Calculated properties

PET-OMat-S (machine-learned potential) predicts that LaPPt5 (space group P4/mmm) has a shear modulus (Hill average) of 35.55 GPa, a Young's modulus (Hill average) of 99.39 GPa, an elastic constant C11 of 217.2 GPa, an elastic constant C12 of 157.0 GPa, an elastic constant C13 of 120.5 GPa and an elastic constant C33 of 229.8 GPa.
PET-MAD-S 1.6 (machine-learned potential) gives AgLaSi (space group I41md) (+1.2% (001) biaxial strain) an energy relative to the unstrained cell of 2.372 meV/atom and a mean in-plane stress, positive in tension of 1.339 GPa.
DFT (PBEsol) gives YGe2TaO8 (space group I-4) a bulk modulus of 213 GPa.
hybrid DFT (HSE06) predicts that NbSnZr (space group I4/mmm) (remark: without LO-TO splitting) has a highest zone-center phonon frequency of 242 cm-1.
HISS predicts that Ba2F2Te2Zn (space group P-4m2) (+1.12% shear deformation between [001] and [100]) has a calculated band gap of 2.7 eV.
hybrid DFT (HSE06) gives Cd3Cu3S2Se4 (space group P-3m1) (remark: doubtful) a density of states within about 0.4 eV of the Fermi level of 0.291 states/eV per atom.
vdW-DF-cx predicts that MgO4Sc2 (space group Imma) (remark: doubtful: it includes the strain energy of another functional's geometry) has a formation energy of -3.4 eV/atom.
MACE-MPA-0 (machine-learned potential) gives SSi3Te2Y6 (space group C2/m) a transverse speed of sound in a polycrystal of 2.891 km/s and an elastic Debye temperature of 323.1 K.
DFT-LDA gives ordered Ba0.25Ca0.75O (space group P4/mmm) a bulk modulus of 106 GPa.
DFT-LDA predicts that ZrTiCo2Cu2In2 (space group P-4m2) has a density of states within about 0.2 eV of the Fermi level of 0.934 states/eV per atom.
OFR2 gives BMg2 (space group R-3m) a density of states within about 0.2 eV of the Fermi level of 0.317 states/eV per atom.
optB88-vdW predicts that Ta2Pb (space group I4/mmm) (remark: without LO-TO splitting) has a highest zone-center phonon frequency of 154 cm-1.